r2SCAN+rVV10 gives monoclinic ZnGaSnSb3 (Cm, no. 8) a net magnetic moment μ of 0.00 μB/atom.

DFT-r2SCAN predicts that cubic Cs16TeF15 (Fm-3m, no. 225) has a net magnetic moment μ of 0.00 μB/atom.

DFT-r2SCAN gives DyNi4As3 (P4/mmm) (remark: 4f moments left out) a net magnetic moment μ of 0.00 μB/atom.

DFT-r2SCAN gives orthorhombic Sc4BS3 (Cmmm, no. 65) a net magnetic moment μ of 0.00 μB/atom.

DFT-r2SCAN gives cubic La4Ge3 (I-43d, no. 220) a net magnetic moment μ of 0.00 μB/atom.

r2SCAN+U gives monoclinic Sr15Cu8ScO24 (C2, no. 5) a net magnetic moment μ of 0.02 μB/atom.

DFT-r2SCAN predicts that trigonal SrPrCu2Ge2 (P-3m1, no. 164) (remark: 4f moments left out) has a net magnetic moment μ of 0.00 μB/atom.

r2SCAN+U predicts that orthorhombic Cs2MnO4 (Pnma, no. 62) (remark: the magnetic order is undecided) has a net magnetic moment μ of 0.14 μB/atom.

PBE0 predicts that rhombohedral CsHf2Sb3O12 (R-3c, no. 167) has a net magnetic moment μ of 0.00 μB/atom.

DFT-r2SCAN predicts that orthorhombic BaPuO3 (remark: the magnetic order is undecided) has a net magnetic moment μ of 0.80 μB/atom.

r2SCAN0 gives triclinic Hf15TaO32 (P1, no. 1) (remark: the magnetic order is undecided) a net magnetic moment μ of 0.02 μB/atom.

r2SCAN+rVV10 gives monoclinic Bi2InS4Cl (C2/m, no. 12) a net magnetic moment μ of 0.00 μB/atom.

DFT-r2SCAN gives tetragonal VSb2 (I4/mcm, no. 140) a net magnetic moment μ of 0.00 μB/atom.

DFT-r2SCAN gives orthorhombic Zr3BiO (Cmcm, no. 63) a net magnetic moment μ of 0.00 μB/atom.

DFT-r2SCAN predicts that monoclinic Sc8Pd2Pt (C2/m, no. 12) (remark: the magnetic order is undecided) has a net magnetic moment μ of 0.07 μB/atom.

DFT-r2SCAN predicts that TlS (R-3m) has a net magnetic moment μ of 0.00 μB/atom.

vdW-DF3-opt2 gives orthorhombic Pd2Se3 (Pmmn, no. 59) a net magnetic moment μ of 0.00 μB/atom.

r2SCAN+rVV10 gives tetragonal Cu3AlSe4 (I-42m, no. 121) a net magnetic moment μ of 0.00 μB/atom.

r2SCAN+U gives monoclinic AlVW2O8 (P2/c, no. 13) (remark: the magnetic order is undecided) a net magnetic moment μ of 0.00 μB/atom.

DFT-r2SCAN gives orthorhombic Ru5PtGa6 (Immm, no. 71) a net magnetic moment μ of 0.00 μB/atom.

revTPSS predicts that ScHf2N3 (P-3m1) has a net magnetic moment μ of 0.00 μB/atom.

r2SCAN+rVV10 gives TlPO4 (Cmcm) a net magnetic moment μ of 0.00 μB/atom.

HSEsol gives monoclinic BaMg7Cd16Se16S8 (Pm, no. 6) a net magnetic moment μ of 0.00 μB/atom.

DFT-r2SCAN gives tetragonal CuCd2GaTe4 (I-42m, no. 121) a net magnetic moment μ of 0.00 μB/atom.

r2SCAN+U+rVV10 gives triclinic Cu2VO3(AsO4) (P-1, no. 2) a net magnetic moment μ of 0.00 μB/atom.

r2SCAN+rVV10 predicts that Co2AuTe4 (C2/m) has a net magnetic moment μ of 0.00 μB/atom.

DFT-r2SCAN predicts that Li2CdZnP2 (R3m) has a net magnetic moment μ of 0.00 μB/atom.

r2SCANh predicts that La12Bi3AsO28 (C2/m) has a net magnetic moment μ of 0.00 μB/atom.

vdW-DF3-opt2 predicts that MgZn2Te3 (Cc) has a net magnetic moment μ of 0.00 μB/atom.

DFT-r2SCAN gives MnPt6Zn5 (Cmmm) a net magnetic moment μ of 0.00 μB/atom.

r2SCAN+U predicts that monoclinic NiV2O6 (C2/c, no. 15) (remark: the magnetic order is undecided) has a net magnetic moment μ of 0.22 μB/atom.

r2SCAN+rVV10 predicts that monoclinic PdTe5 (P2/m, no. 10) has a net magnetic moment μ of 0.00 μB/atom.